## Sn2BaTe2S in Pm
HSE06 results
calculated smallest direct gap: 0.76 eV
calculated electronic band gap E_g with SOC included: 0.63 eV

## RaGe2Br6 in R32
HSE06 results
calculated smallest direct gap: 1.37 eV

## PdP2 in C2/c
HSE06 results
calculated smallest direct gap: 1.39 eV

## Al2CdSiAs4 in I-42m
r²SCAN+rVV10 results
calculated smallest direct gap: 1.79 eV

## CaAs2O6 in P-31m
HSE06 results
calculated smallest direct gap: 6.09 eV

## BiSrRb in P4/nmm
HSE06 results
calculated smallest direct gap: 1.29 eV

## Mn2ZnAs2 in P2/m
HSE06 results
calculated smallest direct gap: 0.99 eV

## CsGaCl4 in Pnma
HSE06 results
calculated smallest direct gap: 6.14 eV